DFT results

formula; case; theory; remark; metastable (+7/+6) defect level above the top of the valence band [eV]; metastable (+6/+5) defect level above the top of the valence band [eV]
m-hafnium dioxide; carbon–vacancy complex (C_O–V_O); r2SCAN; C_O–v_O(+6) may not be converged; -0.34; 1.65